First-principles data

| Crystal | Symmetry | Case | Functional | Remark | Result | expt. |
|---|---|---|---|---|---|---|
| W2HgSmO8 | P-1, no. 2 | - | r2SCAN+rVV10 | - | bulk modulus 46 GPa | - |
| W3Ta | P4/mmm, no. 123 | start: r²SCAN | G0W0 from r2SCAN | - | lifetime of electrons at 2 eV by G0W0 17.7 fs; inelastic mean free path of electrons at 2 eV by G0W0 13.0 nm; lifetime of holes at 2 eV by G0W0 10.0 fs; inelastic mean free path of holes at 2 eV by G0W0 4.5 nm; inelastic mean free path of electrons at 5 eV by G0W0 1.4 nm | - |
| Li2GeSe2(101) | P21/m, no. 11 | - | r2SCAN+rVV10 | - | surface energy 0.3 J/m² | - |
| Ti2ScB6 | P6/mmm, no. 191 | - | r2SCAN meta-GGA | - | formation energy -1.0 eV per atom | - |
| Sm2ZnS2O14Te2 | P-1, no. 2 | - | r2SCAN meta-GGA | - | density 5.10 g/cm³; energy above competing phases -22 meV/atom | - |
| GaAgSiS4 | I-4, no. 82 | - | r2SCAN meta-GGA | - | magnetic moment 0.0 μB per atom | - |
| AlCuKO3 | Pmma, no. 51 | - | r2SCAN+U | - | density 3.48 g/cm³; energy above competing phases 85 meV/atom | - |
| TaAl2NaN4 | R-3m, no. 166 | - | HSE06 hybrid DFT | - | theoretical least direct gap 2.30 eV | - |
| BiNa2SbSe4 | P21/c, no. 14 | - | r2SCAN meta-GGA | - | magnetic moment 0.0 μB per atom | - |
| Cd2OTe | I-42d | - | HSE06 hybrid DFT | - | volume 24 Å³ per atom | - |
| WV(010) | Cmmm, no. 65 | - | GGA-PBEsol | - | work function 4.9 eV | - |
| rock-salt MnN(211) | Fm-3m, no. 225 | - | r2SCAN meta-GGA | - | work function 4.7 eV | - |
| ZnCuTmS3 | P-1, no. 2 | - | r2SCAN+rVV10 | 4f moments left out | magnetic moment 0.0 μB per atom | - |
| phenacite (Be2SiO4) | - | temperature: 300, grain: 20 | r2SCAN meta-GGA | - | lattice thermal conductivity in its best direction at 300 K by the Boltzmann equation in r2SCAN 85.05 W/(m K); mean lattice thermal conductivity with one isotope of each element at 300 K by the Boltzmann equation in r2SCAN 63.69 W/(m K); share of the heat-carrying phonons' scattering that is by four-phonon collisions at 300 K by the Boltzmann equation in r2SCAN 2.5 %; free path beyond which half of the heat is carried at 300 K by the Boltzmann equation in r2SCAN 171.5 nm; lattice thermal conductivity along a at 300 K by the Boltzmann equation in r2SCAN 52.20 W/(m K); lattice thermal conductivity along b at 300 K by the Boltzmann equation in r2SCAN 52.20 W/(m K) | - |
| Fe2CoP6 | P-1 | - | r2SCAN meta-GGA | - | bulk modulus 183 GPa | - |
| SrRhO3 | Pnma | (010) surface | r2SCAN meta-GGA | - | surface energy 1.2 J/m² | - |
| BiLiTe2O8 | C2/c, no. 15 | - | r2SCAN meta-GGA | - | theoretical band gap 1.8 eV | - |
| Ga2SrBa4Li2P4H2S2 | P21/c, no. 14 | - | Meep, on r2SCAN with the gap of HSE06 | - | wire-grid extinction ratio at 248 nm 39.8 dB; wire-grid transmittance at 248 nm 43 % | - |
| V6Ni4Bi2Ag3NaO24 | P-1, no. 2 | - | r2SCAN+U | - | bulk modulus 99 GPa | - |
| CoScSi | Pnma, no. 62 | - | r2SCAN meta-GGA | - | formation energy -0.8 eV per atom | - |
| Cs2I4O11 | P1 | - | HSE06 hybrid DFT | - | theoretical band gap 4.2 eV | - |
| Mn4GeSi3 | P21, no. 4 | - | r2SCAN meta-GGA | - | bulk modulus 167 GPa | - |
| SrAlGeO6B | R-3, no. 148 | - | HSE06 hybrid DFT | - | lattice thermal conductivity along a at 300 K by the Boltzmann equation in HSE06 10.10 W/(m K); lattice thermal conductivity along b at 300 K by the Boltzmann equation in HSE06 10.10 W/(m K); lattice thermal conductivity along c at 300 K by the Boltzmann equation in HSE06 2.78 W/(m K); free path beyond which half of the heat is carried at 300 K by the Boltzmann equation in HSE06 24.5 nm; mean lattice thermal conductivity with one isotope of each element at 300 K by the Boltzmann equation in HSE06 7.76 W/(m K); share of the heat-carrying phonons' scattering that is by four-phonon collisions at 300 K by the Boltzmann equation in HSE06 6.2 % | - |
| InSe | Pbca, no. 61 | - | HSE06 hybrid DFT | - | theoretical least direct gap 2.00 eV | InSe (rhombohedral, R3m): smallest direct gap 1.35 eV |